Calculated properties

| Compound | System | Method | Remark | Shortest bond from adsorbate Ir to surface Al [Å] | Shortest bond from adsorbate F to surface Al [Å] | Shortest bond from adsorbate F to surface Ir [Å] | Longest Ir-F bond length within the adsorbate [Å] |
|---|---|---|---|---|---|---|---|
| IrF6 on Al/Ir(211) at an Al precoverage of 3.7 atoms/nm² | 1.09 nm² surface supercell | rev-vdW-DF2 | the surface itself rearranges; it may split as it lands | 2.98 | 1.73 | 2.23 | 2.19 |